Formula	Case	Theory	Remark	Result
freestanding (001)-oriented monoclinic HfO2 (P21/c) thin film with a thickness of 6 cation layers	at -3% biaxial strain, bare	r2SCAN+rVV10	not checked against measurements; the k-mesh can miss a band edge	two-surface average ionization energy (IE) 7.73 eV; electron affinity referenced to the mean vacuum level of the two surfaces 3.38 eV; computed band gap Eg (counting any surface states) 4.35 eV
unsupported (100) nanosheet comprising 6 cationic layers of orthorhombic Pca21-Hf0.5Zr0.5O2	polar axis c, Hf and Zr in alternate planes, with 2 HCl taken up on each face per 26 Å² cell	HSE06 on r2SCAN+rVV10 geometries	this method missed its lab check; sensitive to the arrangement of H; the k-mesh can miss a band edge	ionisation energy I from bulk Ev at the surface with positive bound charge 9.45 eV; depth of the bulk valence band maximum below the vacuum level of the negative polar face 9.69 eV